Computed values

| compound | symmetry | system | measured | functional | remark | result |
|---|---|---|---|---|---|---|
| monoclinic Na5NpO6 | C2/m | +2.25% biaxial strain in the (100) plane | - | SOGGA11 | - | mean high-frequency relative permittivity 2.977; long-wavelength index of refraction (isotropic average) 1.726 |
| ZrTiPd2Si2 | P-4m2 | - | - | N12 | doubtful | mean high-frequency relative permittivity 20.73; long-wavelength index of refraction (isotropic average) 4.553 |
| rhombohedral PdSnF6 | R-3m | - | - | N12 | doubtful | mean high-frequency relative permittivity 4.509; long-wavelength index of refraction (isotropic average) 2.123 |
| rhombohedral ZnInPS | R3m | - | - | N12 | doubtful | mean high-frequency relative permittivity 7.461; long-wavelength index of refraction (isotropic average) 2.731 |
| hexagonal Al2CuAgO4 | P-6m2 | - | - | EV93 | - | mean high-frequency relative permittivity 5.475; long-wavelength index of refraction (isotropic average) 2.340; birefringence (n_e − n_o) -0.189 |
| half-Heusler TiNiPb | - | - | - | DFT (PBEsol) | doubtful | mean high-frequency relative permittivity 25.73; long-wavelength index of refraction (isotropic average) 5.073 |
| orthorhombic Ba2ScNbO6 | Amm2 | -3% biaxial strain in the (010) plane | - | DFT (PBEsol) | doubtful | mean high-frequency relative permittivity 5.271; long-wavelength index of refraction (isotropic average) 2.296 |
| trigonal NaLi2AcSb2 | P-3m1 | - | - | DFT (PBEsol) | doubtful | mean high-frequency relative permittivity 13.70; long-wavelength index of refraction (isotropic average) 3.702 |
| orthorhombic Ga2AlPAs2 | Imm2 | -3% biaxial strain in the (010) plane, other dimensions held | - | DFT (PBEsol) | doubtful | mean high-frequency relative permittivity 10.91; long-wavelength index of refraction (isotropic average) 3.303 |
| Mg3STe2 | Imm2 | - | - | EV93 | - | mean high-frequency relative permittivity 4.745; long-wavelength index of refraction (isotropic average) 2.178 |
| Rb2GeClBr3 | Immm | - | - | DFT (PBEsol) | doubtful | mean high-frequency relative permittivity 6.438; R(589 nm) 18.20 %; extinction coefficient at 589 nm 0.314; long-wavelength index of refraction (isotropic average) 2.537 |
| cubic LiLuNiSn | F-43m | - | - | EV93 | doubtful | mean high-frequency relative permittivity 23.13; long-wavelength index of refraction (isotropic average) 4.809 |
| monoclinic C4H10N4Se2 | P21/c | - | - | r2SCAN+D3(BJ)-ATM | - | mean high-frequency relative permittivity 3.348; long-wavelength index of refraction (isotropic average) 1.830 |
| tetragonal RbMgAs | P4/nmm | - | - | DFT (PBEsol) | doubtful | mean high-frequency relative permittivity 7.112; long-wavelength index of refraction (isotropic average) 2.667 |
| Na2ThSb2 | P-3m1 | - | - | DFT (PBEsol) | doubtful | mean high-frequency relative permittivity 12.77; long-wavelength index of refraction (isotropic average) 3.573 |
| monoclinic MgZn3O4 | Pm | - | - | DFT (PBEsol) | doubtful | mean high-frequency relative permittivity 4.412; long-wavelength index of refraction (isotropic average) 2.100 |
| ZrSe2 | Pca21 | - | - | DFT (PBEsol) | doubtful | mean high-frequency relative permittivity 17.45; long-wavelength index of refraction (isotropic average) 4.178 |
| cubic perovskite BaSiO3 | - | - | BaSiO3 (amorphous): refractive index = 1.646 (at 589 nm) | GAM | doubtful | mean high-frequency relative permittivity 5.062; long-wavelength index of refraction (isotropic average) 2.250 |
| trigonal RbNiO6I | P312 | - | - | DFT (PBEsol) | doubtful | mean high-frequency relative permittivity 5.027; long-wavelength index of refraction (isotropic average) 2.242 |
| TlIn4I5 | R-3m | - | - | DFT (PBEsol) | doubtful | mean high-frequency relative permittivity 8.438; long-wavelength index of refraction (isotropic average) 2.905 |
| niningerite (MgS) | - | - | electronic permittivity = 5.11 (rock-salt), refractive index = 2.268 (at 589 nm, 298 K) | DFT (PBEsol) | - | mean high-frequency relative permittivity 5.479; long-wavelength index of refraction (isotropic average) 2.341; birefringence (n_e − n_o) 0.000 |
| MgNbRuAl | F-43m | - | - | N12 | doubtful | mean high-frequency relative permittivity 29.92; long-wavelength index of refraction (isotropic average) 5.470 |
| Ba2ScBiO6 | Fm-3m | - | - | AK13 | - | mean high-frequency relative permittivity 4.567; long-wavelength index of refraction (isotropic average) 2.137; birefringence (n_e − n_o) 0.000 |
| tetragonal MgIn2GeN4 | I-42m | - | - | DFT (PBEsol) | doubtful | mean high-frequency relative permittivity 6.938; long-wavelength index of refraction (isotropic average) 2.634 |